Calculated properties

[r2SCAN meta-GGA] SrGeSeO6 (space group P312): average volume per atom = 12.6 Å^3/atom
[r2SCAN shifted to the HSE06 gap] GeSiON2 (space group P21): n at 589 nm along the indicatrix axis 28° from the crystallographic c axis = 1.79, index of refraction at 589 nm along a principal axis tilted 55° from a = 1.86, RI at 589 nm (along b) = 1.88
[r2SCAN meta-GGA] Ti5N3H2 (space group R-3m): zz component of the H electric-field-gradient tensor in its principal axis system = 0.18 ×10²¹ V/m², EFG asymmetry parameter η at the H site = 0.00, magnitude of CQ(H) = 0.012 MHz, highest ν_NQR(H) = 0.009 MHz
[r2SCAN+rVV10] Rb3CmBr6 (space group P21/c): energy separation between the spin-up and spin-down valence band maxima = 0.30 eV, energy of the other spin channel's band edge above the conduction band minimum = 1.06 eV
[r2SCAN meta-GGA] Ac(CN2)F (space group P21/m): average atomic basin volume of actinium from Bader analysis = 21.3 Å^3, average atomic basin volume of carbon from Bader analysis = 6.5 Å^3, average atomic basin volume of nitrogen from Bader analysis = 16.6 Å^3, average atomic basin volume of fluorine from Bader analysis = 12.3 Å^3
[r2SCAN meta-GGA] dyscrasite (Ag3Sb) (space group Pmm2): compression modulus = 81 GPa
[HSE06 hybrid DFT] Zn3(PO4)2·4H2O (space group P-1): theoretical Eg = 6.01 eV
[r2SCAN+rVV10] Cs4Sb2S5 (space group Cm): Sb–S nearest-neighbor distance = 2.39 angstrom, Cs–S nearest-neighbor distance = 3.38 angstrom
[r2SCAN+rVV10] Rb2TlPa3Se8 (space group Cm): Fermi-level density of states = 0.34 per eV per atom
[HSE06 hybrid DFT] Na3Cr2P3S12 (space group P21/c): theoretical Eg = 2.93 eV
[r2SCAN+U] manganese(III) metaphosphate (MnP3O9) (space group P-1): theoretical Eg = 1.83 eV
[r2SCAN meta-GGA] Pd4Ag3Ga (space group I4/mmm): average imaginary part of the interband relative permittivity (800–2500 nm) = 32
[r2SCAN meta-GGA] Sr2RhPdIn4 (space group Amm2): Rh–In nearest-neighbor distance = 2.76 angstrom, Pd–In nearest-neighbor distance = 2.79 angstrom, Sr–Rh nearest-neighbor distance = 3.00 angstrom, Sr–Pd nearest-neighbor distance = 3.03 angstrom
[r2SCAN+rVV10] RbMg2Cd2Sb3 (space group Pmmm): number of electrons in occupied 5p states per Sb atom = 4.7, Sb 5p-band center vs. VBM (occupied states) = -2.13 eV
[r2SCAN meta-GGA] HfZrCuGe4 (space group Cmcm): optical dielectric constant (real part, 633 nm) = 3.0, ε″(633 nm) = 28
[r2SCAN meta-GGA] Sc3Pt3Al2 (space group P63/mcm): interband ε2 at 3 eV = 12, interband ε2 at 5 eV = 12
[r2SCAN meta-GGA] MnNiPt6 (space group P4/mmm): number of electrons in occupied 3d states per Mn atom = 5.5, centre of gravity of the occupied Mn 3d states with respect to the Fermi energy = -2.89 eV, number of electrons in occupied 3d states per Ni atom = 8.7, centre of gravity of the occupied Ni 3d states with respect to the Fermi energy = -1.99 eV, number of electrons in occupied 5d states per Pt atom = 9.0, centre of gravity of the occupied Pt 5d states with respect to the Fermi energy = -3.55 eV
[r2SCAN shifted to the HSE06 gap] Li2PmSmSe4 (space group P2/m): n(589 nm) for E ⊥ bc = 2.61, RI at 589 nm (along b) = 2.76, c-axis refractive index at 589 nm = 2.76
[r2SCAN+rVV10] BaH2Br4 (space group Fdd2): conduction-band effective mass = 1.90 mₑ
[r2SCAN meta-GGA] NdCoH6 (space group R-3m): number of electrons in occupied 5d states per Nd atom = 1.8, Nd 5d-band center vs. VBM (occupied states) = -2.83 eV, number of electrons in occupied 3d states per Co atom = 7.9, Co 3d-band center vs. VBM (occupied states) = -0.86 eV, number of electrons in occupied 1s states per H atom = 1.2, H 1s-band center vs. VBM (occupied states) = -3.06 eV
[r2SCAN+U] SrAg2MnV2O8 (space group C2/c): mean net atomic charge of Ag from Bader analysis = 0.69 e, mean net atomic charge of Sr from Bader analysis = 1.68 e, mean net atomic charge of Mn from Bader analysis = 1.63 e, mean net atomic charge of V from Bader analysis = 2.25 e, mean net atomic charge of O from Bader analysis = -1.15 e
[r2SCAN + spin-orbit coupling] Cs3PaSn2S6 (space group C2/m): magnitude of the valence-band spin splitting = 0.00 meV, spin-splitting parameter α of the valence band = 0.00 eV Å, conduction band spin-splitting energy = 0.00 meV, conduction-band spin-splitting coefficient α = 0.00 eV Å
[r2SCAN meta-GGA] Ta4GaSi (space group P4/mcc): interband ε2 at 0.5 eV = 51, interband ε2 at 0.75 eV = 29, interband ε2 at 1 eV = 22, interband ε2 at 1.25 eV = 23, interband ε2 at 1.5 eV = 25, interband ε2 at 2 eV = 24
[HSE06 hybrid DFT] RbCuMn2Cl7 (space group I-4m2): theoretical band gap in one spin channel = 5.26 eV